Calculated properties

| Formula | System | Functional | Remark | Result |
|---|---|---|---|---|
| porous OSG (SiCOH) with CH3/Si = 2/3 (Si27C18O45H54 cell) | reaction Si-O + CH3OH → Si-OCH3 + H-O of one molecule with one Si-O bond, at one 1.63 Å bond picked for a low product, with the attacked Si bonded to 3 O and 1 C, and the leaving O to 2 Si at an angle of 138° to the bond | PBE0-D3(BJ) on r2SCAN+rVV10 geometries | the glass is a bond-switching model; the highest of 2 saddles; a higher saddle may lie on the way | calculated gap of the cell at Γ (at the transition state) 7.03 eV |
| polar o-phase (Pca21) Hf0.5Zr0.5O2 (101) film with 8 layers of metal ions and vacuum on both sides | polar axis c, Hf and Zr in alternate planes, 1×2 cell, with 1 × (O²⁻ added on the positive face and O²⁻ taken off on the negative face) per 74 Å² cell | r2SCAN+rVV10 | not checked against measurements | polar displacement in the film's middle as a share of the bulk's (along the bulk's direction) 112 %; polar displacement of the cations relative to the anions in the film's middle (in-plane magnitude) 0.231 Å; polar displacement of the cations relative to the anions in the film's middle (toward the positive face) 0.227 Å |